Calculated properties

When the reaction cyclo[C(CHCH3)CHCHCHCH]* → cyclo[C(CHCH2)CHCHCHCH]* + H* on Al-terminated NiAl(100) is calculated with harmonic transition-state theory on RPBE//rev-vdW-DF2 (remark: the barrier may be too low, as DFT didn't follow the whole path), the log10 of the forward rate constant in s⁻¹ at 200 °C is 3.8, the log10 of the forward rate constant in s⁻¹ at 300 °C is 5.3, the log10 of the forward rate constant in s⁻¹ at 400 °C is 6.3, the log10(k_rev/s⁻¹) at 300 °C, per site at unit coverages is 2.4 and the log10 of the fraction of gas-phase collisions with the surface that lead to reaction at 300 °C is 0.0.
When a Zn atom (bonded to 3 O of the surface) of the adsorbed product of the step ZnEt* → Zn* + Et* (earlier: ZnEt2 dissociates at its bond to Et) on clean monoclinic ZrO₂(1̄11) slab (adsorbate coverage of 0.75 per nm²) is calculated with r2SCAN on r2SCAN+rVV10 geometries (remark: the product may have lower forms), the Q_Bader of Zn (ground state) is 1.21 e.
When gaseous BCl2(NHMe) (name: dichloro(methylamino)borane) is calculated with G0W0@ωB97X-D3(BJ)//ωB97X-D3(BJ), the IE of occupied level 7, numbered from the top with degenerate levels merged is 14.2 eV, the IE of occupied level 8, numbered from the top with degenerate levels merged is 15.7 eV, the IE of occupied level 9, numbered from the top with degenerate levels merged is 15.8 eV, the IE of occupied level 10, numbered from the top with degenerate levels merged is 16.7 eV and the IE of occupied level 11, numbered from the top with degenerate levels merged is 18.5 eV.
When Ga at the Σ7 (321)[-111] symmetric tilt grain boundary in bcc Mo (substituting for Mo 0.8 Å from the boundary plane, one solute atom per 0.93 nm²) is calculated with r2SCAN (remark: this method missed its lab check), the segregation energy ΔE_seg from a bulk Mo substitutional site (negative if bound) is -0.33 eV.
When N on O's site next to N on O's site in ZrSiO4 [I41/amd] (charge +1, spin 1/2, about C1 symmetry) is calculated with PBEsol on HSE06 geometries (remark: a lower, rearranged state exists), the total net spin on nitrogen atoms is 0.78 electrons, the total net spin on oxygen atoms is 0.13 electrons, the total net spin on silicon atoms is 0.04 electrons and the total net spin on zirconium atoms is 0.05 electrons.
When Ta(CH₃O)(NH₃)* dissociation to Ta(CH₃O)(NH₂)* + H* over ε-TaN(101̄1) with N termination is calculated with harmonic transition-state theory on r2SCAN+rVV10//rev-vdW-DF2 (remark: the same calculation in rev-vdW-DF2 missed its lab check on barriers), the log10 of the forward rate constant in s⁻¹ at 200 °C is 8.3, the log10 of the forward rate constant in s⁻¹ at 300 °C is 9.0, the log10 of the forward rate constant in s⁻¹ at 400 °C is 9.6 and the log10(k_rev/s⁻¹) at 300 °C, per site at unit coverages is -5.7.
When a lone Ni ad-atom on Rh(100) is calculated with transition-state theory on PBEsol with r2SCAN+rVV10's prefactor (remark: the same calculation in r2SCAN+rVV10 missed its lab check on barriers; the prefactor is assumed, and may be tenfold off), the exchange rate per path with a surface atom at 25 °C is 4.4e-11 s⁻¹, the exchange rate per path with a surface atom at 100 °C is 1.8e-06 s⁻¹, the exchange rate per path with a surface atom at 250 °C is 0.33 s⁻¹ and the exchange rate per path with a surface atom at 400 °C is 270 s⁻¹.
When Al(C₂H₅)I(ads) → AlI(ads) + C₂H₅(ads) on Al/Cu-terminated θ CuAl₂(101) is calculated with optB88-vdW//rev-vdW-DF2 (remark: this method puts whole depositions too far uphill), the ΔE_rxn (species adsorbed separately) is 0.21 eV.